First-principles data

| crystal | symmetry | functional | energy of formation [eV/atom] |
|---|---|---|---|
| GeSe2O6 | P21/c | SevenNet-l3i5 (machine-learned potential) | -1.01 |
| Pr3MnZn10 | Pmmm | GGA-PBE | -0.18 |
| CdGa2SiO6 | P-6m2 | GGA-PBEsol | -1.57 |
| Li2ScTa | Pmm2 | GGA-PBE | 0.38 |